DFT results

Formula; Space group; System; Method; Remark; Result
InGaZnO4; P2/m, #10; Tc at the Ga position, Ga/Zn row ordering, q = +3, S = 1/2, near-Cs symmetry; r²SCAN on HSE06 geometries; -; "N↑ − N↓ summed over all Ga atoms 0.01 electrons; N↑ − N↓ summed over all In atoms 0.01 electrons; N↑ − N↓ summed over all O atoms 0.29 electrons; N↑ − N↓ summed over all Tc atoms 0.70 electrons; N↑ − N↓ summed over all Zn atoms 0.00 electrons"
a-SiO2 with 4.1 surface OH sites per nm²; -; "band of the Si-O stretch of OH bonded to Si (mixed with the motion of the slab's own bonds; 3 modes per cell), simulation cell of 1.5 nm²"; HSE06-D3(BJ); "such values missed their lab check in r2SCAN+rVV10; one small patch, and a learned potential made the glass"; ω_harm (intensity-weighted mean) 937 1/cm